{"formula": "TiVGe", "sg": "P-62m", "case": "on the lattice of TiCoGe", "xc": "TM", "near-Fermi-level density of states (DOS, window half-width ≈ 0.2 eV) [states/eV per atom]": 1.032}
{"formula": "NaHS", "sg": "Cmme", "xc": "HLE17", "remark": "doubtful", "hole effective mass (harmonic mean over directions) [m_0]": 1.783}
{"formula": "CsMg4PAs2", "sg": "P4/mmm", "xc": "DFT-r2SCAN", "compression modulus [GPa]": 31}
{"formula": "Hf2Al", "sg": "I4/mmm", "xc": "OFR2", "V/N [A^3/atom]": 19.7}
{"formula": "W6TeS3", "sg": "Amm2", "xc": "r2SCAN+rVV10", "V/N [A^3/atom]": 17.7}
{"formula": "Al5S6", "sg": "C2/m", "xc": "DFT-r2SCAN", "V/N [A^3/atom]": 17.3}
{"formula": "Pb4Zn2N2AsP", "sg": "Pm", "xc": "PBEsol+D3(BJ)", "remark": "doubtful: it includes the strain energy of another functional's geometry", "formation energy from the elements [eV per atom]": 0.25}
{"formula": "Cu2InBO4", "sg": "I-4", "xc": "DFT-PBEsol", "theoretical electronic band gap [eV]": 0.00}
{"formula": "YCo2B2", "sg": "I4/mmm", "xc": "PET-OMat-S (machine-learned potential)", "formation energy from the elements [eV per atom]": -0.57}
{"formula": "MgZr3Ir2NiZn2", "sg": "Amm2", "xc": "DFT-r2SCAN", "compression modulus [GPa]": 142}
{"formula": "Ag9Au", "sg": "Pmmm", "xc": "EAM (force field)", "compression modulus [GPa]": 107}
{"formula": "Zr4TiZn5", "sg": "P4/mmm", "xc": "DFT-r2SCAN", "V/N [A^3/atom]": 17.7}
{"formula": "Sn4TeS7", "sg": "P3m1", "case": "+1.5% biaxial strain in the (0001) plane", "xc": "evGW0@r2SCAN", "theoretical electronic band gap [eV]": 1.79}
{"formula": "LuScTa2O8", "sg": "P2", "case": "-0.75% biaxial strain in the (100) plane", "xc": "DFT-r2SCAN", "lattice constant a [Å]": 4.957, "lattice constant b [Å]": 5.668, "c [Å]": 5.141, "density [g/cm³]": 8.168, "average distance from each atom to its closest neighbor [Å]": 1.963, "d_min(Sc–first shell) [Å]": 2.110}
{"formula": "ZrW2TiC4", "sg": "C2/m", "xc": "DFT-PBEsol", "V/N [A^3/atom]": 10.7}
{"formula": "Co3CuAl3", "sg": "R3m", "case": "+1.5% uniaxial strain along [0001]", "xc": "DFT-HSE06", "net magnetic moment μ [μ_B/atom]": 0.73}
{"formula": "RuFeO3", "sg": "R3c", "xc": "DFT-PBEsol", "density [g/cm³]": 6.980, "average distance from each atom to its closest neighbor [Å]": 1.944, "lattice constant a [Å]": 4.826, "c [Å]": 14.50, "⟨d_NN⟩ (Ru site, 6-fold coordination) [Å]": 2.021}
{"formula": "WSeTe", "sg": "Cm", "xc": "MACE-MPA-0 (machine-learned potential)", "remark": "doubtful: it includes the strain energy of another functional's geometry", "energy difference ΔE with respect to the C2/m ordered configuration [meV per atom]": 20.80}
{"formula": "AgC2N3", "sg": "Pnma", "case": "-2.4% biaxial strain in the (100) plane", "xc": "DFT-PBEsol", "theoretical electronic band gap [eV]": 3.20}
{"formula": "CsKCa2P2", "sg": "P4mm", "xc": "PET-OMat-S (machine-learned potential)", "remark": "without LO-TO splitting", "top zone-centre optical mode [1/cm]": 236}
{"formula": "CrAs2", "sg": "Pnn2", "case": "at 2.5 GPa", "xc": "DFT-r2SCAN", "longest As–X distance (X = first-shell neighbor) [Å]": 2.522, "ΔV/V_0 [%]": -2.483}
{"formula": "NiCu6Al", "sg": "P4/mmm", "xc": "DFT-r2SCAN", "elastic stiffness constant C33 [GPa]": 205.8, "elastic stiffness constant C44 [GPa]": 100.1, "Poisson's ratio ν_H in the Hill approximation": 0.332, "isotropic aggregate V_P [km/s]": 5.440, "polycrystalline transverse sound velocity [km/s]": 2.725, "θ_D from elastic constants [K]": 402.4}
{"formula": "CoNi3Se4", "sg": "P-43m", "xc": "DFT-PBEsol", "softest optical mode frequency at q = 0 (negative if unstable) [1/cm]": 84.04}
{"formula": "Hf3Pt2NiGe3", "sg": "P3m1", "xc": "PBEsol+DMFT", "maximum PM-phase persistent d-shell moment [μB]": 0.000, "instantaneous d-shell moment (maximum over sites) [μB]": 1.016}